Computed values

formula  case  method  remark  result
methylated amorphous SiO2 with 2.8 Si-CH3/nm² and 1.4 OH/nm² (model of SiOCH)  reaction O-H* + MoCl5 → O-MoCl4* + HCl at a full inhibitor layer of butylphosphonic acid (bound by BuPO3H2 + OH* → PC4H10O3* + H2O; 0.7 per nm²), 1.45 nm² cell, gas at 10 Pa  transition-state theory on optB88-vdW//r²SCAN+rVV10  not checked against measurements; one patch of a glass that a learned potential made; the slab may have a lower form; with estimated vibrations  log10 k_fwd (k_fwd in s⁻¹, adsorbed reactant) at 400 °C -8.3
gas-phase dissociative ionization e⁻ + PH2(OMe) → PH2⁺ + OCH3 + 2 e⁻  -  CCSD(T)//ωB97X-D3(BJ)  not checked against measurements  minimum energy thermochemically required for the reaction at 0 K 13.17 eV
gaseous Rh(CO)(NO)⁺  cation of: carbonyl(nitrosyl)rhodium  ωB97M-V//ωB97X-D3(BJ)  -  ground-state spin multiplicity (2S + 1) 2
C2H2 adsorbed on hydroxylated monoclinic HfO2(-111), with 2.3 terminal OH and 2.3 bridging OH per nm²  coverage 0.76 per nm², intact  rev-vdW-DF2//r²SCAN+rVV10  not checked against measurements; a bond of the surface opens  adsorption energy, negative when adsorption is favourable -0.52 eV
the reaction Ru(cymene)(chd)* → Ru(cyclo[C(CH(CH3)2)CHCHC(CH2)CHCH])(chd)* + H* on Ru(0001) precovered with 0.6 cymene per nm²  1.59 nm² cell, chd: 1,3-cyclohexadiene, cymene: p-cymene  r²SCAN+rVV10//rev-vdW-DF2  the same calculation in rev-vdW-DF2 missed its lab check on clean surfaces' barriers  Ea from the adsorbed reactant 0.48 eV; coverage-induced shift of the transition-state energy from its clean-surface value, both relative to the gas phase 0.51 eV
gas-phase dissociation Rh(MeCp)(C4H6)⁻ (rearranged) → Rh(MeCp)⁻ + 1,3-C4H6  ligand: butadiene  ωB97M-V//ωB97X-D3(BJ)  not checked against measurements; the ion is at best metastable  0 K dissociation energy 2.38 eV
bare (100)-oriented silicon surface with asymmetric dimers in a primitive (2×2) pattern  C atom (bonded to 3 H and N; C-N 1.46 Å) of intact adsorbed HfCp(NMe2)3, coverage 0.85 per nm²  PBEsol ΔSCF on r²SCAN+rVV10 geometries  not checked against measurements; partly dissociated, with a bond stretched by over 18%  C 1s BE shift with respect to C attached to 3 H and one N in the free CpHf(NMe2)3 molecule -0.21 eV
the gas-phase reaction Al(C2H5)F2 → Al(CH2)F2 + CH3  -  PBE0-D3(BJ)  not checked against measurements  enthalpy of reaction at 298 K 343.5 kJ mol⁻¹; ΔS at 298 K and 1 bar 157 J/(mol K)
Th at the Σ5 symmetric tilt grain boundary on the (210) plane with [001] tilt axis in fcc Ir  one solute atom per 0.83 nm²  r²SCAN  not checked against measurements; the fracture surfaces are metastable  free-surface segregation energy, ΔE_seg^FS, relative to substitutional solute in bulk Ir, for the lowest-energy site on either fracture surface (negative = segregation favored) -5.50 eV
elementary step *EtCp → *cyclo[C(CHCH3)CHCHCHCH] + *H over Rh(111)  -  r²SCAN+rVV10//rev-vdW-DF2  the same calculation in rev-vdW-DF2 missed its lab check; the slab's lower magnetic state isn't used  Ea from the adsorbed reactant 0.31 eV
bcc W(110) roughened by a two-layer-high mound of about one monolayer of its own atoms  114 Å² surface cell  PBEsol + Boltzmann transport  the same calculation in r2SCAN missed its lab check  1 − p, with p the Fuchs specularity parameter (0 for specular reflection) 0.694; excess resistivity × film thickness per surface, thick-film limit, mean over current directions 9.31 μΩ cm nm; dρ/d(1/t) per surface in the thick-film limit, J ∥ [001] 11.19 μΩ cm nm; dρ/d(1/t) per surface in the thick-film limit, J ∥ [1-10] 7.43 μΩ cm nm
an isolated pair of neutral B and K atoms  lowest electronic state found, head-on collision, by centre-of-mass energy  scalar-relativistic PBE0  not checked against measurements  minimum internuclear distance at a collision energy of 1000 eV 0.2992 angstrom; minimum internuclear distance at a collision energy of 3000 eV 0.1717 angstrom
amorphous 10:1:1 indium-gallium-zinc oxide  O atom (bonded to 3 In and 1 Zn at 1.95 to 2.30 Å), defect-free, quenched sample 1  r²SCAN  such values missed their lab check; a learned potential made the glass  C_Q (e²qQ/h) of ¹⁷O 2.21 MHz; electric-field-gradient (EFG) asymmetry η 0.84
a-In-Ga-O (cation ratio In:Ga = 2:1)  O atom (bonded to 4 In at 2.12 to 2.45 Å), defect-free, quenched sample 1  r²SCAN with semicore states  such values missed their lab check; a learned potential made the glass  C_Q (e²qQ/h) of ¹⁷O 3.18 MHz
the Al vacancy on Al/Mo-terminated A15 Mo3Al(100)  ideal cut, lowest-energy termination  r²SCAN  not checked against measurements; a lower path may exist; may include the magnetism of the slab's underside; uses lower magnetic states in which it wasn't relaxed; this ideal face wouldn't be stable in equilibrium  Vineyard attempt frequency (along the slower of two perpendicular surface axes) 290 THz; magnitude of the saddle's imaginary frequency (along the slower of two perpendicular surface axes) 1.5 THz
isolated slab with 6 metal-atom layers built from bulk ferroelectric Pca21 ZrO2 in the (010) orientation  polar axis c, in-plane lattice relaxed, with areas as cut, bare  r²SCAN+rVV10  not checked against measurements  effective coordination number (ECoN) of cation layer 1, counted from the surface (average of the two surfaces) 5.4; effective coordination number (ECoN) of cation layer 2, counted from the surface (average of the two surfaces) 6.8; effective coordination number (ECoN) of cation layer 3, counted from the surface (average of the two surfaces) 6.8
gas-phase reaction Zn(NHtBu)2 → Zn(NHtBu) + NHtBu  -  a collision-limit estimate on r²SCAN-D4//PBE0-D3(BJ)  not checked against measurements  upper limit of log10 k∞ (k∞ in s⁻¹) at 200 °C -13.8; upper limit of log10 k∞ (k∞ in s⁻¹) at 300 °C -7.8; upper limit of log10 k∞ (k∞ in s⁻¹) at 400 °C -3.6
gas-phase ion-pair formation e⁻ + CF3CH=CHF → CF3CHCF⁺ (rearranged) + H⁻ + e⁻  parent molecule: (E)-1,3,3,3-tetrafluoropropene  PBE0-D3(BJ)//ωB97X-D3(BJ)  not checked against measurements  minimum energy thermochemically required for the reaction at 0 K 10.96 eV
amorphous indium gallium zinc oxide (In:Ga:Zn = 1:2:1 in atomic ratio) with interstitial hydrogen  mean over 8 sites with 1 Ga + 1 Zn around the site  HSE06  a learned potential made the glass; not checked against measurements; in r2SCAN it would probably ionise first at some sites  easiest single-hop barrier for hydrogen migration among the metal cations, charge state -1 0.79 eV
N2H4 adsorbed on 4H-SiC(0001) with monolayer OH termination of the top Si atoms  coverage 1.02 per nm², intact  RPBE-D3//r²SCAN+rVV10  not checked against measurements; an idealized termination  adsorption energy, negative when adsorption is favourable -0.51 eV
gaseous SnFCl2⁺  cation of: dichlorofluorotin  ωB97M-V//ωB97X-D3(BJ)  -  ground-state spin multiplicity (2S + 1) 1
Mo(η3-C3H5)Cp(CO)2/purge/N2H4/purge sequence for thermal ALD of Mo on Mo(110)  doses: 10 Pa for 2 s then 100 Pa for 10 s, with 5 s purges  a mean-field microkinetic model on r²SCAN+rVV10//rev-vdW-DF2 (worse than guessing on published processes)  this model missed its lab check; the precursor already loosens a ligand as it lands; the model has no sink for the precursor's carbon, so any that stays limits growth; saturation is unsure, as dense layers rebuild the surface; no growth of Mo, with solid MoN favoured; that may be false, as this functional puts deposition too far uphill  net areal density of Mo atoms added per cycle at 400 °C 0.00 atoms/nm²
OH-terminated amorphous Ta2O5 (4.7 OH nm⁻²)  reaction O-[C3H9Si]* + MoCl5 → O-MoCl4* + [C3H9Si]Cl at a full inhibitor layer of (dimethylamino)trimethylsilane (bound by SiMe3(NMe2) + H* → SiC3H9* + C2H7N; 3.9 per nm²), less one molecule per cell,, 1.27 nm² cell  r²SCAN+rVV10  not checked against measurements; one patch of a glass that a learned potential made; the slab has a lower form  TS energy relative to separated reactants 2.01 eV; activation energy from the adsorbed state 2.53 eV; reaction energy from the separated reactants to the adsorbed products 0.19 eV; reaction energy from the separated reactants to the separated products -0.23 eV
gaseous cyclo[C(CH3)CH2CH2CH2CH2CH]  10 Pa in 100 Pa of N2  unimolecular rate theory on r²SCAN-D4//PBE0-D3(BJ)  the same calculation in ωB97M-V missed its lab check on main-group rates; faster routes may be missing  common logarithm of the total one-step unimolecular decomposition rate constant, in s⁻¹, at 100 °C -20.1; common logarithm of the total one-step unimolecular decomposition rate constant, in s⁻¹, at 200 °C -13.1; common logarithm of the total one-step unimolecular decomposition rate constant, in s⁻¹, at 300 °C -8.5; common logarithm of the total one-step unimolecular decomposition rate constant, in s⁻¹, at 400 °C -5.2; temperature giving a total first-order rate constant of 0.01 s⁻¹ for one-step unimolecular decomposition 540 °C